Crystal, Symmetry, Method, ρ [g/cm3], Energy relative to the most stable decomposition products [meV per atom], Cohesive energy [eV atom⁻¹], Density of states at the Fermi level [per eV per atom]
Mo3Ta3C, "P4/mmm, no. 123", r²SCAN, 13.08, 174, 7.12, 0.52